First-principles data

Q: What does HSE06 hybrid DFT give for a N–vacancy defect pair (N<sub>O</sub>–V<sub>O</sub>) in MgO (remark: shallow levels aren't counted)?
A: The lowest stable charge is -1 e.

Q: What does r2SCAN meta-GGA give for the (112) surface of BaAg2Ge2 (I4/mmm) (ending in Ge over BaAg2)?
A: The tensile surface stress averaged over directions is 0.2 N/m.

Task: estimate the r2SCAN with HSE06 band edges result for Pt on C's site in C (Fd-3m) (in the growth that favours it most).
Answer: formation energy with Fermi level in mid gap 13.16 eV

Measurements on ZnS (phase not stated) find a defect level above the valence band of 150 meV (for Li, acceptor).
Task: estimate the r2SCAN with HSE06 band edges result for Li on the Zn site (Li<sub>Zn</sub>) in 2H-ZnS (remark: further charges may be stable).
Answer: transition level above valence band (0/-1) 0.19 eV and transition level below conduction band (0/-1) 3.24 eV

Task: estimate the r2SCAN+rVV10 with HSE06 band edges result for Se on W's site in 2H-WSe2 (P63/mmc).
Answer: unpaired electrons (charge 0) 0.00, unpaired electrons (charge -1) 1 and unpaired electrons (charge -2) 0.00

Task: estimate the r2SCAN+rVV10 with HSE06 band edges result for interstitial Sb (Sb<sub>i</sub>) in GaAl<sub>2</sub>Sb<sub>3</sub> (Cc, no. 9).
Answer: transition level above valence band (+1/0) 0.28 eV, transition level below conduction band (+1/0) 1.30 eV, transition level above valence band (0/-1) 0.61 eV and transition level below conduction band (0/-1) 0.97 eV

Q: What does HSE06 hybrid DFT give for half-Heusler ThRhSb(111) (top layer Th, then Rh, from the bulk band edges)?
A: The ionization potential is 3.08 eV.

Task: estimate the r2SCAN meta-GGA result for ScFe<sub>6</sub>Ge<sub>4</sub>(0001) (R-3m, no. 166) (top layer a half layer of ScGe<sub>2</sub>, then 3 Fe).
Answer: surface energy 1.57 J/m²

Task: estimate the r2SCAN meta-GGA result for a neutral Ni vacancy in Ni3In2Se2 (R-3m) (Ni-rich).
Answer: unrelaxed formation energy 0.74 eV and change of net moment 0.0 μB

Q: What does HSE06 hybrid DFT give for Mg on Hf's site next to Mg on Hf's site in HfO2 (Pca21)?
A: The net spin moment (charge -2) is 0 μB.

Task: estimate the r2SCAN meta-GGA result for the (100) surface of RuSbTe (P21) (ending in SbTe over 2 Ru).
Answer: empty surface states below conduction bottom 0.87 eV and tensile surface stress averaged over directions 0.2 N/m

Task: estimate the r2SCAN meta-GGA result for NbNiGe (Pnma, no. 62).
Answer: formation energy -0.53 eV per atom